MnWB (Cmcm) | DFT-r2SCAN | site magnetic moment (max.): 3.33 μB | spontaneous magnetization: 0.00 T | absolute spin polarisation at the Fermi level: 0.00 % | ferromagnetic stabilization energy relative to the lowest competing magnetic order: -73 meV per magnetic atom
GaVTi2 (Fm-3m), double counting: fixed, bands: pbesol, kelvin: 600 | PBEsol+DMFT at 600 K with a fixed double counting, paramagnetic | DMFT bandgap Eg in the PM phase: 0.0 eV | DFT+DMFT mass enhancement factor: 1.59 | DMFT Sommerfeld coefficient Cel/T per formula unit: 25.2 mJ/(mol K²) | largest screened local moment along one axis from paramagnetic DMFT: 0.91 μB | largest equal-time local moment ⟨m_z²⟩^(1/2) from dynamical mean-field theory (DMFT): 1.97 μB
Au4S (P21/c) | r²SCAN+rVV10 | average volume per atom: 18.4 Å³ per atom
Th2SrH6 (P4/nmm) | DFT-r2SCAN | shear modulus G: 21 GPa | Young's modulus E: 57 GPa
K4BN2Cl (P21/m) | DFT-r2SCAN | average volume per atom: 24.2 Å³ per atom
Al11Ni12Si (P4/mmm) | DFT-r2SCAN | crystallographic density Dx: 6.11 g cm⁻³ | energy above the lowest-energy combination of other phases: 2 meV/atom | cohesive energy (E_coh): 4.83 eV per atom | N(EF): 0.35 per eV per atom
AlBe2LiO4 (P3m1) | DFT-r2SCAN | incompressibility: 180 GPa
SnHfBaTe5 (P1) | DFT-r2SCAN | crystallographic density Dx: 6.11 g cm⁻³ | energy above the lowest-energy combination of other phases: 71 meV/atom | cohesive energy (E_coh): 3.79 eV per atom | N(EF): 0.14 per eV per atom
BeCd2O3 (Pca21) | DFT-r2SCAN | average volume per atom: 11.1 Å³ per atom
alpha-AgSbS2 (C2/c) | the RPA on two polymorphs | random-phase approximation (RPA) correction to the energy with respect to the initial structure: 0.0 meV/atom | energy with respect to the starting phase in the random-phase approximation: 0.0 meV/atom
Mn2C (Pbcn), (111) surface plane | DFT-r2SCAN | specific surface energy: 1.90 J m-2
MnW3Zr2 (P63/mmc) | DFT-r2SCAN | average volume per atom: 17.8 Å³ per atom
ZrLa2CaSe6 (P-31m) | DFT-r2SCAN | crystallographic density Dx: 4.42 g cm⁻³ | energy above the lowest-energy combination of other phases: 95 meV/atom | cohesive energy (E_coh): 5.11 eV per atom
Ta3SrO4 (Cmmm) | DFT-r2SCAN | ΔHf: -2.44 eV per atom
SnScBiO5 (P21/c) | r²SCAN+rVV10 | magnetic moment: 0.00 μ_B/atom
Sc9O3N7 (Cm) | DFT-r2SCAN | incompressibility: 183 GPa
Ni2ZrTe3 (P21/m) | r²SCAN+rVV10 | ΔHf: -0.59 eV per atom
IrScFeCuO5 (P3m1) | DFT-r2SCAN | site magnetic moment (max.): 3.57 μB | spontaneous magnetization: 0.00 T | ferromagnetic stabilization energy relative to the lowest competing magnetic order: -260.7 meV per magnetic atom
Mn3BeO4 (P-43m) | r²SCAN+U | ΔHf: -2.16 eV per atom
SrCdAlF7 (P21/c) | DFT-r2SCAN | calculated minimum direct band gap: 5.84 eV
MoZn2SiN4 (Pm) | DFT-r2SCAN | average volume per atom: 10.3 Å³ per atom
CrGa2O5 (C2/m) | r²SCAN+U | average volume per atom: 11.6 Å³ per atom
AlVO4B (Pnma) | r²SCAN+U | site magnetic moment (max.): 2.13 μB | spontaneous magnetization: 0.00 T | ferromagnetic stabilization energy relative to the lowest competing magnetic order: -123 meV per magnetic atom
OsCs3O6 (P63/mmc) | DFT-r2SCAN | crystallographic density Dx: 4.83 g cm⁻³ | energy above the lowest-energy combination of other phases: 92 meV/atom | cohesive energy (E_coh): 4.07 eV per atom